First-principles data

1. gas-phase reaction Rh(hfac)(CO)2 + CH4 → RhH(hfac)(CH3)(CO)2, hfac: hexafluoroacetylacetonate: ωB97M-V//ωB97X-D3(BJ) Eckart tunneling factor at the highest transition state (100 °C) 2, Eckart tunneling factor at the highest transition state (200 °C) 1.5, Eckart tunneling factor at the highest transition state (300 °C) 1.3, Eckart tunneling factor at the highest transition state (400 °C) 1.2
2. gas-phase abstraction W((CH3)3CN)2(N(CH3)2)2 + CH3 → W((CH3)3CN)2(CH3NCH2)(N(CH3)2) + CH4: ωB97M-V//ωB97X-D3(BJ) Eckart tunneling factor at the highest transition state (100 °C) 5, Eckart tunneling factor at the highest transition state (200 °C) 2.6, Eckart tunneling factor at the highest transition state (300 °C) 1.9, Eckart tunneling factor at the highest transition state (400 °C) 1.6